When an O atom (neighbours Zn at 1.91 Å (which has 2 O), Zn at 2.00 Å (4 O), Zn at 2.03 Å (5 O), Zn at 2.05 Å (4 O); 3.24 Å from the defect) at an O vacancy holding one H (charge 0; as H on metal; the missing O was bonded to 2 Ga and 2 Zn; nearest metals Zn at 1.9 Å, Ga at 2.1 Å, Ga at 2.1 Å, Zn at 2.3 Å and Zn at 3.2 Å) in a-GaZnO (Ga:Zn = 1:1) is calculated with r2SCAN (remark: not checked against measurements; a learned potential made the glass; this form is never the stable one in HSE06), the ¹⁷O isotropic hyperfine coupling constant is -37.3 MHz, the smallest-magnitude principal value of the ¹⁷O hyperfine tensor is -25.1 MHz, the principal ¹⁷O hyperfine coupling constant of intermediate magnitude is -25.4 MHz and the ¹⁷O hyperfine coupling A<sub>zz</sub> (largest-magnitude principal value) is -61.3 MHz.